Computed values

Formula & Space group & System & Theory & Remark & Energy relative to the P-3m1 order with 33% unlike pairs [meV/atom] \\
\hline
BaSr$_{2}$O$_{3}$ & P$\bar{3}$m1 & P-3m1 order with 17% unlike pairs & SevenNet-l3i5 (machine-learned potential) & - & -1.169 \\
ZrTi$_{2}$N$_{3}$ & P$\bar{3}$m1 & P3m1 order with 17% unlike pairs & DFT (r2SCAN) & doubtful: it includes the strain energy of another functional's geometry & 1.380 \\
TiTaNbC$_{3}$ & P$\bar{3}$m1 & P-3m1 order with 0% unlike pairs & SevenNet-0 (machine-learned potential) & - & 9.135 \\
Zr4Nb2C3N3 & P3m1 & - & DFT (PBE) & doubtful: it includes the strain energy of another functional's geometry & 0.850 \\
Pb$_{2}$GeSe$_{3}$ & P3m1 & P3m1 order with 33% unlike pairs & DFT (PBEsol) & doubtful: the cells may differ in a second way, such as a distortion that only some of them made, so their differences needn't come from the stated change & 0.094 \\
Au$_{2}$In$_{6}$Sn & P$\bar{3}$m1 & P3m1 order with 33% unlike pairs & DFT (r2SCAN) & - & -0.195 \\
K$_{2}$NaCl$_{3}$ & P$\bar{3}$m1 & P-3m1 order with 17% unlike pairs & DFT (r2SCAN) & doubtful: it includes the strain energy of another functional's geometry & -0.036 \\
LaIn$_{2}$N$_{3}$ & P$\bar{3}$m1 & P3m1 order with 17% unlike pairs & PET-OMAD-S (machine-learned potential) & - & 37.43 \\
BaCa$_{2}$F$_{6}$ & P$\bar{3}$m1 & P3m1 order with 33% unlike pairs & PET-MAD-S 1.6+D3(BJ) (machine-learned potential) & - & 0.827 \\
ScInAlN$_{3}$ & P$\bar{3}$m1 & P-3m1 order with 17% unlike pairs & WC & doubtful: it includes the strain energy of another functional's geometry & -8.382 \\